First-principles data

Crystal  Space group  Functional  Remark  Formation energy [eV atom⁻¹]  observed
Ga5N3PAs  #44  rev-vdW-DF2  doubtful: it includes the strain energy of another functional's geometry  -0.3  -
KInGe  #187  r2SCAN+rVV10  -  -0.2  -
half-Heusler ZnNiSb  -  LDA  -  -0.2  -
BiSbSSe2  #156  r2SCAN+D3(BJ)  -  -0.4  -
In2Te3  I41md  PBEsol  -  -0.2  In2Te3 (F-43m): formation enthalpy -191.7 kJ/mol
CaAuAs  #186  HSE06  doubtful: it includes the strain energy of another functional's geometry  -0.9  -
Pb3Ge2HgTe6  #12  vdW-DF-cx  doubtful: it includes the strain energy of another functional's geometry  -0.2  -
NiAs-type magnesium selenide  -  MACE-MPA-0+D3(BJ) (machine-learned potential)  -  -1.3  MgSe (NaCl type (B1), Fm-3m): formation enthalpy -272 kJ/mol (298 K)
Ru5Cu3  #187  HSE06  doubtful: it includes the strain energy of another functional's geometry  0.1  -
TiMoS4  R3m  rev-vdW-DF2  doubtful: it includes the strain energy of another functional's geometry  -1.2  -
Ca4TeSeF4  #65  PET-MAD-S 1.6+D3(BJ) (machine-learned potential)  -  -3.4  -
FeAlH6  R-3  LDA  doubtful: it includes the strain energy of another functional's geometry  0.0  -